At the LDA+SOC level, Co₂FeIr₆Zr₃ [C2/m] (remark: not the ground state) shows a density of states within about 0.4 eV of the Fermi level of 1.011 states/eV per atom, a largest spin moment on one atom of 1.672 μB and a largest orbital moment on one atom, in size of 0.127 μB.